Cd4TeSSe2 (space group Pm) by PET-OMat-S (machine-learned potential) -> energy relative to the composition-weighted average of Cd2SSe and Cd2TeSe in their R3m forms 9.098 meV/atom